According to r²SCAN+rVV10 shifted to the HSE06 gap, Tl2PaSb2Se6 [C2/m] has an index of refraction at 589 nm for light polarized 40° from the c-axis of 3.18, a n(589 nm) at 3° from the b axis of 3.40 and a refractive index n at 23° from [100] (λ = 589 nm) of 3.53.

At the DFT-HSE06 level, LaPuBr6 [R-3] shows a theoretical energy band gap of 3.3 eV.

At the DFT-r2SCAN level, GaNpO4(OH)2 [P-1] shows a hydrogen electric field gradient (Vzz) of 3.98 ×10²¹ V/m², an EFG asymmetry parameter η at the H site of 0.09, a modulus of the hydrogen nuclear quadrupole coupling e²Qq/h of 0.275 MHz and a highest NQR transition frequency for H of 0.212 MHz.

According to DFT-r2SCAN, orthorhombic Ru3Ga2Al [Cmmm] has a ρλ along the worst axis of 7.15 ×10⁻¹⁶ Ω m².

According to DFT-r2SCAN, tetragonal Pd2AuGa [P4/mmm] has an average interband ε₂ between 800 and 2500 nm of 29.

According to DFT-r2SCAN, KCu3O2(AsO4)2 [C2/m] has a m*_DOS (electrons) of 1.5 m_0, an effective density of states in the conduction band at 300 K of 4.6e+19 cm^-3, a splitting between the lowest CB and the next like-spin CB of 0.52 eV, a separation between the spin-up and spin-down conduction band minima of 0.11 eV, a hole effective mass of 4.4 m_0 and a valence band DOS mass of 4.5 m_0.

According to DFT-HSE06, monoclinic NaPrW2O8 [C2/m] (remark: 4f levels left out) has a theoretical energy band gap of 5.2 eV.

At the DFT-r2SCAN level, orthorhombic Ti5Te [Cmmm] shows a ρλ along the worst axis of 39.0 ×10⁻¹⁶ Ω m².